Simulation summary

1. amorphous InGaZnO4, Zn atom (bonded to 4 O; 3.35 Å from the defect) at interstitial H (charge -1; as H on metal; nearest metals Zn at 1.7 Å, In at 2.1 Å, Zn at 2.9 Å, Ga at 3.0 Å and In at 3.2 Å): LAK on r2SCAN geometries (remark: such values missed their lab check; a learned potential made the glass; usually not the lowest form at this charge; includes a lasting rearrangement of the glass) nuclear quadrupole coupling constant C_Q of ⁶⁷Zn 21.1 MHz